## α-MoO3 (Pnma)
r²SCAN and r²SCAN+rVV10 results
electronic dielectric constant: 5.06
lattice contribution to the static dielectric constant: 10.5
index of refraction (n): 2.25
birefringence Δn: 0.368
below-bandgap Fresnel reflectance: 0.148
electronic polarizability: 6.79 Å³ per formula unit
experiment: electronic permittivity = 5.31, refractive index = 2.3

## CsB3H8 (Cmcm, #63)
HSE06 results
electronic dielectric constant: 2.47
index of refraction (n): 1.57
birefringence Δn: 0.048
below-bandgap Fresnel reflectance: 0.049
electronic polarizability: 11.0 Å³ per formula unit

## K2B6H6 (Fm-3m, #225)
HSE06 results
electronic dielectric constant: 2.73
index of refraction (n): 1.65
birefringence Δn: 0.000
below-bandgap Fresnel reflectance: 0.060
electronic polarizability: 14.8 Å³ per formula unit

## Cs2Zn3S4 (Ibam)
HSE06 results
electronic dielectric constant: 4.28
index of refraction (n): 2.07
birefringence Δn: 0.117
below-bandgap Fresnel reflectance: 0.121
electronic polarizability: 28.1 Å³ per formula unit

## CaFeOSe (Cmc21, #36)
HSE06 results
electronic dielectric constant: 4.90
index of refraction (n): 2.21
birefringence Δn: 0.136
below-bandgap Fresnel reflectance: 0.143
electronic polarizability: 10.1 Å³ per formula unit

## SrAu2GeS4 (I222, #23)
HSE06 results
electronic dielectric constant: 5.88
index of refraction (n): 2.42
birefringence Δn: 0.270
below-bandgap Fresnel reflectance: 0.173
electronic polarizability: 27.9 Å³ per formula unit

## K3BeF5 (I4/mcm)
HSE06 results
electronic dielectric constant: 1.91
index of refraction (n): 1.38
birefringence Δn: 0.001
below-bandgap Fresnel reflectance: 0.026
electronic polarizability: 7.48 Å³ per formula unit

## Ba2SrBi2 (Cmc21, #36)
HSE06 results
electronic dielectric constant: 8.42
index of refraction (n): 2.90
birefringence Δn: 0.026
below-bandgap Fresnel reflectance: 0.238
electronic polarizability: 38.4 Å³ per formula unit

## Ba4TiP4 (P-43n, #218)
r²SCAN and r²SCAN+rVV10 results
electronic dielectric constant: 7.78
lattice contribution to the static dielectric constant: 10.3
index of refraction (n): 2.79
birefringence Δn: 0.000
below-bandgap Fresnel reflectance: 0.223
electronic polarizability: 47.2 Å³ per formula unit

## SrO (P63/mmc, #194)
HSE06 results
electronic dielectric constant: 3.39
index of refraction (n): 1.84
birefringence Δn: 0.010
below-bandgap Fresnel reflectance: 0.088
electronic polarizability: 3.62 Å³ per formula unit
experiment: SrO (rock-salt, Fm-3m): electronic permittivity = 3.2, refractive index = 1.87 (at 589 nm)

## MgHgSe2 (Pna21, #33)
r²SCAN and r²SCAN+rVV10 results
electronic dielectric constant: 6.34
lattice contribution to the static dielectric constant: 5.63
index of refraction (n): 2.52
birefringence Δn: 0.031
below-bandgap Fresnel reflectance: 0.186
electronic polarizability: 16.8 Å³ per formula unit

## GeVO4 (Cmmm)
HSE06 results
electronic dielectric constant: 5.44
index of refraction (n): 2.33
birefringence Δn: 0.279
below-bandgap Fresnel reflectance: 0.160
electronic polarizability: 8.17 Å³ per formula unit

## orthorhombic NbO(PO4) (Pnma, #62)
r2SCAN results
remark: has imaginary modes
electronic dielectric constant: 3.84
index of refraction (n): 1.96
birefringence Δn: 0.110
below-bandgap Fresnel reflectance: 0.105
electronic polarizability: 11.9 Å³ per formula unit
maximum polar-mode LO frequency ωLO: 1238 cm⁻¹

## HfGe2F8 (C2/m, #12)
HSE06 results
electronic dielectric constant: 2.58
index of refraction (n): 1.61
birefringence Δn: 0.070
below-bandgap Fresnel reflectance: 0.054
electronic polarizability: 13.6 Å³ per formula unit

## KCu2VS4 (Ama2, #40)
HSE06 results
electronic dielectric constant: 5.03
index of refraction (n): 2.24
birefringence Δn: 0.260
below-bandgap Fresnel reflectance: 0.147
electronic polarizability: 24.2 Å³ per formula unit

## Ba3TeO6 (P21/c, #14)
r2SCAN results
electronic dielectric constant: 3.70
lattice contribution to the static dielectric constant: 12.4
index of refraction (n): 1.92
birefringence Δn: 0.018
below-bandgap Fresnel reflectance: 0.100
electronic polarizability: 19.3 Å³ per formula unit

## Fe6OF11 (Cm, #8)
HSE06 results
electronic dielectric constant: 2.66
index of refraction (n): 1.63
birefringence Δn: 0.082
below-bandgap Fresnel reflectance: 0.058
electronic polarizability: 18.4 Å³ per formula unit

## Ca3Ga2N4 (C2/m, #12)
HSE06 results
electronic dielectric constant: 5.20
index of refraction (n): 2.28
birefringence Δn: 0.242
below-bandgap Fresnel reflectance: 0.152
electronic polarizability: 18.1 Å³ per formula unit

## epsilon-Bi2O3
r2SCAN results
electronic dielectric constant: 5.13
lattice contribution to the static dielectric constant: 26.0
index of refraction (n): 2.27
birefringence Δn: 0.203
below-bandgap Fresnel reflectance: 0.150
electronic polarizability: 12.6 Å³ per formula unit
experiment: Bi2O3 (monoclinic, P21/c): refractive index = 2.45 (at 589 nm, only one index listed)

## cubic KCdF3
HSE06 results
electronic dielectric constant: 2.12
index of refraction (n): 1.45
birefringence Δn: 0.000
below-bandgap Fresnel reflectance: 0.034
electronic polarizability: 5.46 Å³ per formula unit
experiment: KCdF3 (Pnma): refractive index = 1.46 (at 589 nm)

## Fe4O3F5 (Cmcm)
r²SCAN+U and HSE06 results
electronic dielectric constant: 4.20
lattice contribution to the static dielectric constant: 9.59
index of refraction (n): 2.05
birefringence Δn: 0.513
below-bandgap Fresnel reflectance: 0.118
electronic polarizability: 16.6 Å³ per formula unit

## CsMnAs (P4/nmm)
r²SCAN+rVV10 and HSE06 results
electronic dielectric constant: 7.07
lattice contribution to the static dielectric constant: 3.26
index of refraction (n): 2.66
birefringence Δn: 0.405
below-bandgap Fresnel reflectance: 0.206
electronic polarizability: 13.5 Å³ per formula unit

## Ga2TeSeS (Cc, #9)
HSE06 results
electronic dielectric constant: 6.63
index of refraction (n): 2.57
birefringence Δn: 0.145
below-bandgap Fresnel reflectance: 0.194
electronic polarizability: 20.5 Å³ per formula unit

## Lu2Mo4O15 (P21/c, #14)
HSE06 results
electronic dielectric constant: 3.35
index of refraction (n): 1.83
birefringence Δn: 0.049
below-bandgap Fresnel reflectance: 0.086
electronic polarizability: 33.9 Å³ per formula unit

## InRuF6 (R-3, #148)
HSE06 results
electronic dielectric constant: 2.56
index of refraction (n): 1.60
birefringence Δn: 0.023
below-bandgap Fresnel reflectance: 0.053
electronic polarizability: 8.76 Å³ per formula unit

## Ba4NiO6 (R-3c, #167)
HSE06 results
electronic dielectric constant: 4.66
index of refraction (n): 2.16
birefringence Δn: 0.036
below-bandgap Fresnel reflectance: 0.135
electronic polarizability: 24.4 Å³ per formula unit

## CaCrTi(PO4)3 (R3c, #161)
r²SCAN+U and HSE06 results
electronic dielectric constant: 3.10
lattice contribution to the static dielectric constant: 7.13
index of refraction (n): 1.76
birefringence Δn: 0.023
below-bandgap Fresnel reflectance: 0.076
electronic polarizability: 22.4 Å³ per formula unit

## K5AuP2 (P63/mmc, #194)
HSE06 results
electronic dielectric constant: 5.03
index of refraction (n): 2.24
birefringence Δn: 0.465
below-bandgap Fresnel reflectance: 0.147
electronic polarizability: 34.6 Å³ per formula unit

## CaIn2CrF6 (Pmmn, #59)
r²SCAN+U and HSE06 results
remark: has imaginary modes
electronic dielectric constant: 3.14
index of refraction (n): 1.77
birefringence Δn: 0.037
below-bandgap Fresnel reflectance: 0.077
electronic polarizability: 16.6 Å³ per formula unit
maximum polar-mode LO frequency ωLO: 548 cm⁻¹

## C12H16K2N12O16Zn (C2/m, #12)
r²SCAN and r²SCAN+rVV10 results
electronic dielectric constant: 2.63
lattice contribution to the static dielectric constant: 2.34
index of refraction (n): 1.62
birefringence Δn: 0.284
below-bandgap Fresnel reflectance: 0.056
electronic polarizability: 46.9 Å³ per formula unit

## CsGaS2-mC16
r²SCAN and r²SCAN+rVV10 results
electronic dielectric constant: 3.66
lattice contribution to the static dielectric constant: 3.52
index of refraction (n): 1.91
birefringence Δn: 0.225
below-bandgap Fresnel reflectance: 0.098
electronic polarizability: 13.5 Å³ per formula unit

## NaPr2(SO4)2F3 (C2/c)
HSE06 results
electronic dielectric constant: 2.67
index of refraction (n): 1.63
birefringence Δn: 0.034
below-bandgap Fresnel reflectance: 0.058
electronic polarizability: 17.2 Å³ per formula unit